Calculated properties

At the CCSD(T)-corrected RPA+rSE//r2SCAN+rVV10 level, SiMe3Cl adsorbed on Si(111), with one H on each top Si atom (not dissociated, surface concentration 0.87E14 cm-2) (remark: not checked against measurements) shows an electronic adsorption energy ΔE_ads, exothermic negative of -0.27 eV. According to transition-state theory on HSE06-D3(BJ)//r2SCAN+rVV10, the reaction (O)2Al(OiPr)* + H2O → (O)2Al(OH)* + iPrOH (co-reactant's ligand exchange; following O-H* + AlMe2(OiPr) → O-AlMe(OiPr)* + CH4 and then O-H* + O-AlMe(OiPr)* → (O)2Al(OiPr)* + CH4; the grafted Al is bonded to one Al, two O and one OH of the surface) on hydroxylated α-Al2O3(0001), with 15.3 bridging OH per nm² (1.37 nm² cell) (remark: r2SCAN+rVV10 missed its lab check on barriers; the products lie above the transition state) has a log10[k(300 °C)/s⁻¹], starting from the adsorbed state of 8.6 and a log10[k(400 °C)/s⁻¹], starting from the adsorbed state of 9.3. At the r2SCAN+rVV10 level, a surface Si atom (bonded to 4 O; 2.2 Å below the adsorbate-free surface's top heavy atom) beside reacted acetylacetone (enol) (turned into C6H11O2 (with CH3 from the slab, on Si)) on CH3-terminated amorphous SiO2 (4.1 Si-CH3 nm⁻²) (adsorption density 0.69 nm⁻²) (remark: one small patch, and a learned potential made the glass; other products may be lower) shows a smallest bonded Si–O distance of 1.60 Å and a max. Si-O bond distance of 1.64 Å. According to DFT (r2SCAN), a Zn atom (bonded to 4 O at 1.91 to 2.08 Å) in amorphous InGaZnO4 of low density (4.75 g/cm³) (defect-free, quenched sample 6) (remark: such values missed their lab check; a learned potential made the glass) has a zinc-67 quadrupolar coupling C_Q of -18.8 MHz and a η (EFG) of 0.51. According to LAK on r2SCAN geometries, SnO2 (P42/mnm) with As on 4.17% of the Sn sites (1.1×10²¹ cm⁻³) (periodic array of neutral dopants, at the undoped r2SCAN lattice, no spin-orbit coupling) (remark: the same calculation in HSE06 missed its lab check) has a calculated bandgap shift of the undoped host with the same number of added electrons and a uniform compensating background of -0.002 eV, an absorption-edge blueshift for the pristine host with as many added electrons and a uniform compensating background of 1.446 eV, an electron optical effective mass (undoped host, same electron concentration, jellium background) of 0.407 m_e and an unscreened ħω_p (undoped host, same electron count, jellium background) of 1.97 eV. At the rev-vdW-DF2 level, the reaction MoCp(CO)2(NO)* → MoCp(CO)(NO)* + CO* on Mo(110) precovered with 1.1 (Cp) per nm² (lateral cell area: 1.75 nm²) (remark: the barrier may be too high, as the path starts above the reactants' lowest state) shows a Mo–C distance in the transition state, breaking bond of 2.58 Å, a modulus of the imaginary harmonic frequency of the transition structure on a rigid slab of 66 cm-1, a net atomic Bader charges summed over the adsorbate in the transition state of -2.73 e and a change in forward activation energy on including zero-point energy of -0.02 eV. At the hybrid DFT (HSE06) level, an N dangling bond (backed by two Si) near the interface of Si3N4 on the polar faces of Al0.25Ga0.75N (3.4 Å into the amorphous Si3N4 from interface 2, the N face, (000-1), of Al0.25Ga0.75N against Si3N4) (remark: one site in one model) shows a net spin moment of the cell at charge -1 of 0.00 μ_B, a shortest bond length of the N atom, to Si, charge state -1 of 1.639 Å and an intrinsic atomic orbital (IAO) partial charge of N in charge state -1 of -1.19 e. At the B3LYP-D4/C-PCM level, the aqueous cleavage of the Zr-O bond of Zr(OH)3-OSi(OH)3 (a cluster model of a silicate of Zr) by H3PO4 (3 further explicit waters, etchant at 1 mol/L, a path on which the metal first binds the new group) (remark: this method missed its lab check; the metal has fewer neighbors than in many solids, so may react far more easily than its film; the metal may hold too few waters; ωB97M-V's barriers on metals are below measured ones; forms with a further bridge, which can be much lower, were left out) shows a Gibbs free energy increase at 25 °C between the two points that define the ωB97M-V barrier of 55.0 kJ/mol.